DFT results

r²SCAN+D3(BJ)-ATM run on TiReSi (space group P-62m), neutral titanium vacancy, 27-atom host supercell, chemical potentials taken from the elemental phases finished: defect formation enthalpy ΔHf = 4.96 eV
PET-OMat-S (machine-learned potential) run on PdTaNbS6 (space group Cm), neutral S vacancy (site 2 of 6), 27-atom cell, from the pure elements (remark: doubtful: it includes the strain energy of another functional's geometry) finished: defect formation enthalpy ΔHf = 1.98 eV
SevenNet-l3i5 (machine-learned potential) run on Lu4AlNbO10 (space group Cc), neutral oxygen vacancy (site 4 of 10), 32-atom host supercell, chemical potentials taken from the elemental phases finished: defect formation enthalpy ΔHf = 6.15 eV
MACE-MPA-0+D3(BJ) (machine-learned potential) run on lithium niobite (LiNbO2), neutral oxygen vacancy, 32-atom host supercell, chemical potentials taken from the elemental phases finished: defect formation enthalpy ΔHf = 5.73 eV
DFT-PBEsol run on Ti5Ge3 (space group P6_3/mcm), neutral germanium interstitial, 32-atom supercell, Ge-rich conditions finished: defect formation enthalpy ΔHf = -0.54 eV
PBE+D4 run on Cd2SeTe (space group P3m1), neutral selenium vacancy, 36-atom host supercell, chemical potentials taken from the elemental phases (remark: doubtful: it includes the strain energy of another functional's geometry) finished: defect formation enthalpy ΔHf = 2.69 eV
PET-OMat-S+D3(BJ) (machine-learned potential) run on Cd4ZnSe4Te (space group Cm), neutral selenium vacancy (site 3 of 4), 30-atom host supercell, chemical potentials taken from the elemental phases finished: defect formation enthalpy ΔHf = 2.59 eV
DFT-r2SCAN run on MgZnSi2O6 (space group R3), neutral F interstitial, 40-atom cell, from the pure elements (remark: doubtful: it includes the strain energy of another functional's geometry) finished: defect formation enthalpy ΔHf = 2.02 eV
DFT-PBE run on Ni3Zn2Al (space group P4/mmm), neutral Zn-on-Al antisite, 24-atom cell, from the pure elements finished: defect formation enthalpy ΔHf = 0.87 eV
PBEsol+D3 run on CuPt-ordered Ga2PAs, neutral arsenic vacancy, 28-atom host supercell, chemical potentials taken from the elemental phases (remark: doubtful: it includes the strain energy of another functional's geometry) finished: defect formation enthalpy ΔHf = 2.59 eV
DFT-PBE run on W3Ge2Si4 (space group Fmm2), neutral tungsten vacancy (next to 4 Ge and 6 Si), 27-atom host supercell, chemical potentials taken from the elemental phases finished: defect formation enthalpy ΔHf = 2.31 eV
revPBE run on TaNb5N6 (space group Pmm2), neutral tantalum on the niobium site (site 1 of 3), 24-atom host supercell, chemical potentials taken from the elemental phases (remark: doubtful: it includes the strain energy of another functional's geometry) finished: defect formation enthalpy ΔHf = 0.06 eV
SevenNet-0 (machine-learned potential) run on NbWAl6 (space group P4/mmm), neutral niobium vacancy, 32-atom host supercell, chemical potentials taken from the elemental phases finished: defect formation enthalpy ΔHf = 1.81 eV
PBE+D3 run on cubic K2SiF6 (space group Fm-3m), neutral K vacancy, 36-atom cell, from the pure elements (remark: doubtful: it includes the strain energy of another functional's geometry) finished: defect formation enthalpy ΔHf = 7.45 eV
DFT-PBE run on MgZnO2 (space group Cmmm), neutral Mg vacancy, 32-atom cell, from the pure elements finished: defect formation enthalpy ΔHf = 7.95 eV
DFT-PBEsol run on LiCoAs (space group P4/nmm), neutral As-on-Co antisite, 24-atom cell, from the pure elements finished: defect formation enthalpy ΔHf = 1.67 eV
PET-OMat-S (machine-learned potential) run on HfZrCN (space group R3m), neutral zirconium vacancy, 28-atom host supercell, chemical potentials taken from the elemental phases finished: defect formation enthalpy ΔHf = 4.99 eV
PET-OMat-S (machine-learned potential) run on Be2YNbSi2 (space group P-3m1), neutral beryllium on the silicon site, 24-atom host supercell, chemical potentials taken from the elemental phases finished: defect formation enthalpy ΔHf = 1.04 eV
DFT (LDA) run on Zr3MoC4 (space group R-3m), neutral molybdenum on the zirconium site (site 1 of 2), 32-atom host supercell, chemical potentials taken from the elemental phases (remark: doubtful: it includes the strain energy of another functional's geometry) finished: defect formation enthalpy ΔHf = 2.29 eV
DFT-PBE run on W3MoGeSi7 (space group Pmm2), neutral germanium on the silicon site (site 1 of 5), 24-atom host supercell, chemical potentials taken from the elemental phases (remark: doubtful: it includes the strain energy of another functional's geometry) finished: defect formation enthalpy ΔHf = 0.89 eV
DFT-PBEsol run on Hf2Zr3MoN6 (space group Pm), neutral oxygen interstitial, 24-atom host supercell, chemical potentials taken from the elemental phases finished: defect formation enthalpy ΔHf = -0.72 eV
DFT-PBE run on GaAl3B2N6 (space group Cm), neutral boron vacancy (site 2 of 2), 36-atom host supercell, chemical potentials taken from the elemental phases (remark: doubtful: it includes the strain energy of another functional's geometry) finished: defect formation enthalpy ΔHf = 6.97 eV
DFT-PBE run on α-cesium chloride (space group Pm-3m), neutral chlorine vacancy, 32-atom supercell, Cl-rich conditions (remark: doubtful: it includes the strain energy of another functional's geometry) finished: defect formation enthalpy ΔHf = 5.75 eV
DFT-PBE run on Re2C (space group P6_3/mmc), neutral hydrogen interstitial, 24-atom supercell, C-rich conditions finished: defect formation enthalpy ΔHf = 0.63 eV
DFT-PBE run on SnGe9 (space group Cm), neutral germanium vacancy (site 6 of 9), 30-atom supercell, Sn-rich conditions (remark: doubtful) finished: defect formation enthalpy ΔHf = 2.33 eV
DFT-PBE run on Au (gold), neutral oxygen interstitial, 27-atom host supercell, chemical potentials taken from the elemental phases (remark: doubtful: it includes the strain energy of another functional's geometry) finished: defect formation enthalpy ΔHf = 3.08 eV
SevenNet-0 (machine-learned potential) run on InSbSe3, neutral selenium vacancy (next to 3 Sb) in a sheet, 35-atom host supercell, chemical potentials taken from the elemental phases finished: defect formation enthalpy ΔHf = 0.40 eV
PET-OMat-S (machine-learned potential) run on YScN2 (space group P4/mmm), neutral nitrogen interstitial, 32-atom host supercell, chemical potentials taken from the elemental phases finished: defect formation enthalpy ΔHf = 1.78 eV
PET-OMAD-S (machine-learned potential) run on Li2MgSi (space group P-43m), neutral magnesium vacancy (next to 8 Li, 2 Mg and 4 Si), 32-atom host supercell, chemical potentials taken from the elemental phases finished: defect formation enthalpy ΔHf = 0.56 eV
PET-MAD-S 1.6 (machine-learned potential) run on Nb2SSe3 (space group P-6m2), neutral selenium vacancy (site 2 of 3), 36-atom host supercell, chemical potentials taken from the elemental phases (remark: doubtful: it includes the strain energy of another functional's geometry) finished: defect formation enthalpy ΔHf = 2.70 eV
PET-OMat-S (machine-learned potential) run on CaCN2 (calcium cyanamide) (space group R-3m), neutral calcium interstitial, 32-atom host supercell, chemical potentials taken from the elemental phases finished: defect formation enthalpy ΔHf = 2.02 eV
DFT-PBEsol run on TaGe2 (space group P3212), neutral Ge vacancy, 27-atom cell, Ta-rich finished: defect formation enthalpy ΔHf = 1.07 eV